With r2SCAN on HSE06 geometries, we obtain for the Cu-Zr pair (Cu_i–Zr_Si) in alpha-quartz SiO2 (spin-1/2 center with charge 0 and roughly C1 symmetry) (remark: this charge is never the stable one) a net spin on all the Cu atoms of 0.42 electrons, a net spin on all the O atoms of 0.36 electrons, a net spin on all the Si atoms of 0.01 electrons and a net spin on all the Zr atoms of 0.20 electrons.